Calculated properties

Formula & Case & Theory & Remark & Partial charge of the attacked phosphorus from Bader analysis [e] & Bader charge q(O) of the leaving atom [e] & Partial charge (Bader) on the molecule's F [e] & AIM charge on the hydrogen atom being transferred [e] \\
\hline
PSG with a 1:8 P:Si atomic ratio (modeled as Si$_{32}$P$_{4}$O$_{74}$) & reaction P-O + HF → P-F + H-O of one molecule with one P-O bond, TS for a single representative bond with d(P–O) = 1.57 Å, ∠P–O–Si = 132°, attacked P bonded to 4 O, leaving O to 1 P + 1 Si & r2SCAN+rVV10 & the glass is a bond-switching model; other bonds change too; the highest of 2 saddles; the H passes by way of another atom; a higher saddle may lie on the way & 3.77 & -1.49 & -0.82 & 0.66 \\